formula & case & method & remark & result \\
\hline
single gas-phase pair of neutral K and Sn atoms & lowest electronic state found, relative to the separate atoms & scalar-relativistic Hartree-Fock & not checked against measurements & V(r = 0.25 Å) 9877.4 eV; V(r = 0.3 Å) 6561.4 eV; V(r = 0.35 Å) 4428.5 eV; V(r = 0.4 Å) 3114.8 eV; V(r = 0.45 Å) 2266.4 eV; V(r = 0.5 Å) 1697.1 eV \\
zincblende GeSi & cobalt in an interstitial position (Co_{i}), an ordered alloy, net spin 2 μB at charge +1 and 3 μB at charge 0 & DD-r²SCAN & - & ΔQ (+1/0) 0.35 amu^½ Å; maximum displacement of any atom between the q = +1 and q = 0 geometries 0.02 Å \\
single gas-phase pair of neutral Al and Te atoms & lowest electronic state found, relative to the separate atoms & scalar-relativistic MP2 & not checked against measurements & V(r = 1.2 Å) 50.73 eV; V(r = 1.3 Å) 34.38 eV; V(r = 1.4 Å) 22.94 eV; V(r = 1.5 Å) 14.71 eV; V(r = 1.6 Å) 8.757 eV; V(r = 1.8 Å) 1.525 eV \\
single gas-phase pair of neutral Co and Se atoms & lowest electronic state found, classical scattering by the repulsive part of the potential, by centre-of-mass energy & scalar-relativistic PBE0 & not checked against measurements & σMT(E = 100 eV) 3.62 Å²; σMT(E = 300 eV) 2.31 Å²; σMT(E = 1000 eV) 1.26 Å²; σMT(E = 3000 eV) 0.632 Å² \\
β-Ga2O3 (C2/m) with H on 1.11% of the O sites (6.3×10²⁰ cm⁻³) & periodic array of neutral dopants, site beside 3 Ga (1 of them tetrahedral), at the undoped r2SCAN lattice, site symmetry m, no spin-orbit coupling & r2SCAN & not checked against measurements; another form is close in energy, and other methods may prefer it & Fermi level position with respect to the conduction band edge (EF − Ec) 0.780 eV \\
gas-phase reaction AsEt2 → AsEt + Et & - & PBE0-D3(BJ) & - & BDE_298 235.8 kJ mol⁻¹; reaction entropy change at 298 K, 1 bar 187 J/(mol K) \\
nickel incorporated at one Si lattice site 1.9 Å beneath the TaSi2(10-12) surface (Si-terminated) & - & rev-vdW-DF2 & - & height of the nickel atom over the uppermost atoms of the pristine surface -2.02 Å; deviation of the nickel atom from the regular lattice position 0.14 Å; distance from the nickel atom to its nearest silicon neighbor 2.38 Å; distance from the nickel atom to its nearest tantalum neighbor 2.63 Å; Bader net atomic charge Q(Ni) -0.55 e; maximum relaxation distance of any host atom 0.28 Å \\
zincblende AlSb & magnesium in an interstitial position (Mg_{i}) & r²SCAN+rVV10 with HSE06 band edges & a lower state may be missing; the guest may have taken a host atom's site; a further charge may be stable & q_min (lowest stable charge state) 0.00 e \\